Mg3IrO6 [#148] | r2SCAN (remark: with spin-orbit coupling) | energy above the lowest-energy combination of other phases 32 meV/atom
Pb2HfZrO6 [#8] | r2SCAN (remark: with spin-orbit coupling) | energy above the lowest-energy combination of other phases 48 meV/atom